- Li3GdB2O6 (space group P2_1/c): r2SCAN shifted to the HSE06 gap refractive index along the b axis at 589 nm 1.63, refractive index (589 nm, 51° from c) 1.66, refractive index at 589 nm for light polarized at 24° to a 1.67
- Na3ScP2O8 (space group C2/m): r2SCAN shifted to the HSE06 gap refractive index (589 nm, 3° from c) 1.62, refractive index along the b axis at 589 nm 1.63, refractive index at 589 nm nearly normal to the bc plane 1.64